First-principles data

1. Ir(c-CCHCHCHCH)(CO)₂* → Ir(CO)₂* + c-CCHCHCHCH* on Ir(100): rev-vdW-DF2 (remark: this method missed its lab check; an adsorbate's ring lies on the surface, and has nearly left its metal) Ea from the adsorbed reactant 0.75 eV
2. reaction Zr(CH3O)(MeCp)2(CH3)* → Zr(CH3O)(MeCp)2(CH2)* + H* on Al-terminated D023-ZrAl3(110): rev-vdW-DF2 (remark: this method missed its lab check) Ea from the adsorbed reactant 0.66 eV, ETS − E(gas-phase reactant) -0.65 eV
3. COH* → CO* + H* on Pt(111): rev-vdW-DF2 (remark: this method missed its lab check) Ea from the adsorbed reactant 0.95 eV
4. *H₂O → *OH + *H on C₆H₆*-precovered Mo(110), 1.7 C₆H₆* nm⁻², slab area 1.75 × 10⁻¹⁴ cm² per cell: RPBE//rev-vdW-DF2 Ea from the adsorbed reactant 0.59 eV, activation barrier for the back reaction starting from separately adsorbed products 1.63 eV
5. surface reaction H₂O(ads) → OH(ads) + H(ads) on Cp-covered Ru(10-15) (1.8 Cp nm⁻²), slab area 1.69 × 10⁻¹⁴ cm² per cell: optB88-vdW//rev-vdW-DF2 (remark: the same calculation in rev-vdW-DF2 missed its lab check on clean surfaces' barriers) Ea from the adsorbed reactant 0.65 eV, activation barrier for the back reaction starting from separately adsorbed products 1.65 eV
6. reaction AlH2(iPr-amd)* → AlH2* + iPr-amd* on Al-terminated NiAl(100), iPr-amd: N,N'-diisopropylacetamidinate: RPBE//rev-vdW-DF2 (remark: the barrier may be far too high, as the path may not begin at the reactant's lowest pose) Ea from the adsorbed reactant 0.31 eV, ETS − E(gas-phase reactant) -0.52 eV
7. the reaction AlH(N(CH3)2)2* → AlH(N(CH3)2)* + N(CH3)2* on Al/Ru-terminated RuAl(110): rev-vdW-DF2 (remark: this method missed its lab check) Ea from the adsorbed reactant 0.60 eV, ETS − E(gas-phase reactant) -2.88 eV
8. reaction Al(iPr-amd)I2* → AlI2* + iPr-amd* on Al/Cu-terminated θ-CuAl2(101), iPr-amd: N,N'-diisopropylacetamidinate: RPBE//rev-vdW-DF2 (remark: the reactant is unbound in this method, so this means little) Ea from the adsorbed reactant 0.27 eV
9. CH₂CNH* dissociating to CH₂CN* + H* on Al/Cu-terminated η2-CuAl(001) (b < c < a): rev-vdW-DF2 (remark: this method missed its lab check) Ea from the adsorbed reactant 1.52 eV, ETS − E(gas-phase reactant) -1.29 eV
10. transformation of surface-bound Hf(NH₃)Cl₃ into surface-bound Hf(HCl)(NH₂)Cl₂ on the hafnium/nitrogen-terminated (100) face of HfN: optB88-vdW//rev-vdW-DF2 (remark: the same calculation in rev-vdW-DF2 missed its lab check) Ea from the adsorbed reactant 1.68 eV
11. Mo(NH₂)Cl₅* → MoCl₅* + NH₂* on the Mo/N-terminated β-Mo₂N(001) surface: r2SCAN+rVV10//rev-vdW-DF2 (remark: the same calculation in rev-vdW-DF2 missed its lab check; may include the slab's own magnetism; the path may rise further; only an estimate, as no saddle converged; further bonds break past the saddle) Ea from the adsorbed reactant 0.48 eV
12. *CH₃CH(CH₃)OH → *CH₃CH(CH₂)OH + *H on CH₂CHCH₂*-precovered Rh(111), 3.0 CH₂CHCH₂* nm⁻², slab area 1.01 × 10⁻¹⁴ cm² per cell: rev-vdW-DF2 (remark: this method missed its lab check on clean surfaces' barriers) Ea from the adsorbed reactant 0.86 eV
13. MoOCl₄* → MoOCl₃* + Cl* on H-precovered, Si-terminated tetragonal MoSi₂(112) (7.3 H/nm²), slab area 1.24 × 10⁻¹⁴ cm² per cell: rev-vdW-DF2 (remark: this method missed its lab check on clean surfaces' barriers; the layer rearranges into a higher form than its reference, and a lower one may exist; the saddle has no imaginary mode on a rigid slab; the surface itself rearranges) Ea from the adsorbed reactant 0.29 eV
14. the reaction CoCl2* → CoCl* + Cl* on Si-terminated CoSi2(111) precovered with 6.3 I per nm², 1.12 nm² cell: rev-vdW-DF2 (remark: this method missed its lab check on clean surfaces' barriers; the layer rearranges into a lower form than its reference; the layer has a lower arrangement that the search missed; the saddle has no imaginary mode on a rigid slab; counts from the reactant's rearranged layer; the top may be too high, as its layer is in a higher form than the reactant's) Ea from the adsorbed reactant 0.90 eV
15. reaction Co(CO)₃(NO)* → Co(CO)₂(NO)* + CO* on Al/Co-terminated CoAl(110) precovered with 3.3 C₂H₅ per nm², slab area 0.91 × 10⁻¹⁴ cm² per cell: optB88-vdW//rev-vdW-DF2 (remark: the same calculation in rev-vdW-DF2 missed its lab check on clean surfaces' barriers; the saddle has no imaginary mode on a rigid slab; further bonds break past the saddle) Ea from the adsorbed reactant 0.14 eV, ETS − E(gas-phase reactant) -3.14 eV
16. Mo(PF₃)* dissociation to Mo* + PF₃* over Si-terminated Mo₅Si₃(110): r2SCAN+rVV10//rev-vdW-DF2 (remark: the same calculation in rev-vdW-DF2 missed its lab check; a ligand is bound by another atom than usual) Ea from the adsorbed reactant 1.28 eV